Computed values

formula  system  theory  remark  result
octafluorocyclobutane adsorbed on fluorinated β-Ga2O3(010), with 2.9 terminal F and 8.7 bridging F per nm²  undissociated, 0.73 molecules/nm²  ωB97M-V//r2SCAN+rVV10  not checked against measurements; the surface is metastable, as it has a lower form  adsorption energy (negative if bound) -0.67 eV
CH<sub>4</sub> on Si-H- and NH-terminated β-Si<sub>3</sub>N<sub>4</sub>(0001) (6.0 and 6.0 per nm², respectively)  undissociated, 0.67 molecules/nm²  r2SCAN+rVV10  not checked against measurements  adsorption energy (negative if bound) -0.17 eV
CO<sub>2</sub> adsorbed on O-precovered Rh(211) with 7.5 O atoms per nm²  1.07 nm² surface supercell  rev-vdW-DF2  this method missed its lab check on clean surfaces  adsorption energy E<sub>ads</sub> (negative = bound) -0.29 eV
CF<sub>2</sub> on 1 ML H-capped 4H-SiC(000-1) (one H atop each top C)  undissociated, 1.02 molecules/nm²  r2SCAN+rVV10  not checked against measurements; at best metastable, as a reacted form is lower in r2SCAN+rVV10  adsorption energy (negative if bound) -0.16 eV
CH<sub>3</sub>OH on acac-precovered Mo(321) (1.8 acac/nm²)  1.67 nm² cell, acac: acetylacetonate  optB88-vdW//rev-vdW-DF2  the same calculation in rev-vdW-DF2 missed its lab check on clean surfaces; the layer has a lower arrangement that the search missed  adsorption energy E<sub>ads</sub> (negative = bound) -1.12 eV
CH<sub>3</sub>OH(ads) on CO-precovered Ru(10-15) with a CO areal density of 8.9 × 10^14 cm⁻²  1.35 nm² surface supercell  r2SCAN+rVV10//rev-vdW-DF2  the same calculation in rev-vdW-DF2 missed its lab check on clean surfaces; the search may have missed a lower arrangement of the layer  adsorption energy E<sub>ads</sub> (negative = bound) -1.23 eV; weakening of adsorption relative to the clean surface (positive if weaker) -0.03 eV
atomic Cl adsorbed on Al/Ni-terminated NiAl(110) precovered with 3.2 CH3CH(CH2)CH3 per nm²  0.94 nm² cell  RPBE//rev-vdW-DF2  the same calculation in rev-vdW-DF2 missed its lab check on clean surfaces  adsorption energy E<sub>ads</sub> (negative = bound) -2.81 eV; weakening of adsorption relative to the clean surface (positive if weaker) -0.03 eV
Sn(NMe2)4 adsorbed on bare θ-TaN(0001), ending in Ta  undissociated, 1.12 molecules/nm²  vdW-DF2  the same calculation in r2SCAN+rVV10 missed its lab check; the surface is metastable, as it has a lower form; at best metastable, as a reacted form is lower in r2SCAN+rVV10  adsorption energy (negative if bound) -0.73 eV